{"formula": "InGaZnO4:La (R3m) at a doping concentration of 7.7×10²⁰ cm⁻³ (6.25% of Zn replaced)", "case": "host crystal with unmixed Ga and Zn layers at its undoped r2SCAN lattice constants, regularly spaced neutral dopants, without spin-orbit effects", "xc": "TASK on r2SCAN geometries", "remark": "the same calculation in HSE06 missed its lab check", "Fermi level with the valence band maximum set to zero [eV]": 3.651, "increase in the optical gap ΔEg,opt [eV]": 0.983, "electron optical effective mass [m_e]": 0.405, "unscreened free-carrier plasma energy [eV]": 1.62}
{"formula": "crystalline BAs (F-43m) containing 3.12 S_As impurities per hundred As sites (1.1×10²¹ cm⁻³)", "case": "regularly spaced neutral dopants, constrained to the pristine r2SCAN cell, no SO coupling", "xc": "HSE06 on r2SCAN geometries", "remark": "this method missed its lab check", "Fermi level with the valence band maximum set to zero [eV]": 2.079, "electron optical effective mass [m_e]": 0.386, "unscreened free-carrier plasma energy [eV]": 2.02}
{"formula": "Ga-doped Zn2SnO4 (P4122) with 3.12% of the Zn sites substituted (7.7×10²⁰ cm⁻³)", "case": "neutral impurity under periodic boundary conditions, site surrounded by 6 O, site-symmetry group 2, cell held at the undoped r2SCAN lattice, without spin-orbit coupling", "xc": "r²SCAN", "remark": "the same calculation in HSE06 missed its lab check; another form is close in energy, and other methods may prefer it", "Fermi level with the valence band maximum set to zero [eV]": 2.925, "increase in the optical gap ΔEg,opt [eV]": 0.915, "electron optical effective mass [m_e]": 0.398, "unscreened free-carrier plasma energy [eV]": 1.63}